Simulation summary

| compound | space group | system | theory | remark | result |
|---|---|---|---|---|---|
| Al3GaPSb3 | Pm, #6 | - | PET-OMAD-S (machine-learned potential) | - | arithmetic mean of the Voigt and Reuss shear moduli 29.80 GPa; E_VRH 75.91 GPa; Poisson's ratio (Hill) 0.274; Vickers hardness H_V from an empirical formula 4.500 GPa; polycrystalline longitudinal elastic wave velocity v_l 4.725 km/s; v_t (polycrystal) 2.637 km/s |
| Al2Cu2ZrY | P-6m2, #187 | at the lattice parameters of YZrCu2Ga2 | DFT-r2SCAN | - | mean nearest-neighbor separation 2.614 angstrom; ⟨d_NN⟩ (Al site, 3-fold coordination) 2.447 angstrom |
| CuC4N2H4Cl2 | C2/m, #12 | - | vdW-DF2 | - | max. atomic spin moment m_s 0.514 Bohr magnetons |
| HgZn2LaSi | Fmm2, #42 | - | DFT-r2SCAN | - | average bond length from Hg to its 4 closest atoms 2.632 angstrom |
| full-Heusler Co2TiSi | - | - | DFT (LDA) | - | lowest q = 0 optical phonon frequency ν_opt (minus sign if imaginary) 213.0 cm-1 |
| Ag2Hf | P4/nmm, #129 | external pressure of 2.5 GPa | DFT-r2SCAN | without LO-TO splitting | maximum zone-center phonon frequency (no LO-TO splitting) 171 cm-1 |
| NiAgCu2 | P2/m | - | DFT-r2SCAN | - | ΔE_f 0.18 eV per atom |
| Mg2NaCsAsP | Imm2, #44 | - | PET-MAD-S 1.6 (machine-learned potential) | - | V/N 27.9 Å³/atom |
| Hg3SSe2 | P3m1, #156 | - | PET-OMat-S (machine-learned potential) | - | V/N 29.5 Å³/atom |
| PbSi4C5 | P3m1, #156 | - | GFN1-xTB (tight binding) | - | hole effective mass m_h* harmonically averaged over directions 1.531 mₑ |
| Al2GaInSbAs3 | Cm, #8 | - | DFT-HSE06 | - | average bond length from Sb to its 4 closest atoms 2.648 angstrom; average bond length from As to its 4 closest atoms 2.531 angstrom |
| SnGaNaS4 | I-4, #82 | - | PET-OMAD-S (machine-learned potential) | - | ΔE_f -0.70 eV per atom |
| InLuYO2 | I4mm, #107 | - | DFT-PBEsol | - | elastic tensor component C33 67.67 GPa; elastic tensor component C44 22.84 GPa; Poisson's ratio (Hill) 0.266; polycrystalline longitudinal elastic wave velocity v_l 3.853 km/s; v_t (polycrystal) 2.175 km/s; θ_D^el 267.8 K |
| BiAg2NaBr6 | R3, #146 | - | DFT-PBEsol | - | incompressibility 28 GPa |
| PtRh2Co | I-4m2, #119 | at the lattice parameters of RuRh2Pt | PBEsol+SOC | - | density of states within about 0.2 eV of the Fermi energy 1.503 states/eV per atom; max. atomic spin moment m_s 1.885 Bohr magnetons; maximum absolute m_orb over all atomic sites 0.106 Bohr magnetons |
| Ag3Te2 | P-3m1, #164 | - | PBEsol+D3(BJ) | - | density of states within about 0.2 eV of the Fermi energy 0.352 states/eV per atom |